Se substituting for N (site 3 of 3) in Y2C3N6 [C2/m] (1 in 18) was studied in r2SCAN+rVV10, where its substitutional energy equals 4.0 eV.

Within hybrid DFT (HSE06), a neutral Ni-on-Pd antisite in PdNiIn2 [Fm-3m] (32-atom cell) is found to have a DOS near EF (about ±0.4 eV) of 0.315 states/eV per atom.

Ga on the Ge site (Ga_{Ge}) in tetragonal Hf3GeO8 [I-42m, tetragonal] (sublattice concentration 1/4) was studied in DFT (PBEsol), where its substitutional energy equals 1.8 eV.

The (001) facet of monoclinic NbNiO4 [C2/m, monoclinic] (12.2 Å thin film) was studied in hybrid DFT (HSE06) (remark: doubtful), where its E_vac − EF equals 7.0 eV.